DFT results

Q: What does r2SCAN meta-GGA give for Cd5Mn2Fe8Ga6S28 (space group P1) (remark: the magnetic order is undecided)?
A: The net spin moment is 0.20 Bohr magnetons per atom.